Simulation summary

| compound | space group | case | method | remark | result |
|---|---|---|---|---|---|
| Ba7Ru16VO48 | P31m | - | HSE06 | - | theoretical band gap 1.48 eV |
| Tb2SnSe4 | P2/m, #10 | - | r2SCAN+rVV10 | - | density 6.18 g/cm³; energy above competing phases 64 meV/atom |
| Sc3MoN4 | P2/c | interstitial Ni | r2SCAN | with the framework broken | binding energy of one added Ni atom -4.67 eV |
| LaFeTeO6 | P-31c, #163 | (10-12) surface plane | r2SCAN+U | - | ionization potential 6.12 eV |
| ZnMoN2 | P63mc, #186 | - | HSE06 | - | theoretical band gap 0.55 eV |
| Cu8Ti15IrO40 | P1, #1 | - | HSE06 | - | theoretical band gap 1.83 eV |
| MoB-type WB | - | - | r2SCAN | - | adsorption energy of H2O by r2SCAN -0.75 eV |
| chalcopyrite-type ZnGeP2 | - | Si dopant on a P site | the study of a defect (r2SCAN, along one configuration coordinate) | - | defect's Huang-Rhys factor 4.5; room-temperature width of the acceptor's emission band 0.22 eV |
| MnFe6Si | Cmmm | - | r2SCAN | - | bulk modulus 163 GPa |
| ZrAu | P4/mmm, #123 | - | r2SCAN | - | density 12.17 g/cm³; energy above competing phases 76 meV/atom; cohesive energy 5.08 eV/atom; states at Fermi level 0.85 per eV per atom |
| BaRuO4 | P21/c, #14 | - | r2SCAN | - | net magnetic moment 0.00 μB per atom |
| Li17IrTa18O36 | P-3m1, #164 | - | r2SCAN | - | density 9.87 g/cm³; energy above competing phases 129 meV/atom; cohesive energy 6.34 eV/atom |